First-principles data

With detailed balance with unit sticking on optB88-vdW//rev-vdW-DF2, we obtain for the Mo(CO)₆ adsorbate on a Mo/Si-terminated (110) slab of tetragonal MoSi₂ (remark: the same calculation in rev-vdW-DF2 missed its lab check on binding energies) a log10 of the desorption rate constant in s⁻¹ at 200 °C of 5.6, a log10 of the desorption rate constant in s⁻¹ at 300 °C of 7.7 and a log10 of the desorption rate constant in s⁻¹ at 400 °C of 9.1.